Task: estimate the AMSET without the carriers' screening of phonons (r2SCAN's bands fitted to HSE06's, with spin-orbit coupling) result for Sr2CeO4 in Pbam.
Answer: relative contribution of polar optical phonons to electron scattering in the pure crystal at 900 K 90 %, n-type power factor anisotropy at 900 K (AMSET, best-axis peak over worst-axis value at the same doping) 40.9, (S²σ)_max along the best-performing axis (n-type, T = 900 K, AMSET) 1.0 μW/(cm K²), electrical conductivity σ calculated with AMSET for 10¹⁹ cm⁻³ electron doping at 900 K 0.00 S/cm and electron mobility at n = 10¹⁹ cm⁻³ and 900 K (AMSET) 0.0 cm²/(V s)

Task: estimate the r2SCAN, from the optical spectrum result for intermetallic TiPt4Zn3 in Pmma.
Answer: ħω_p (Drude) 4.08 eV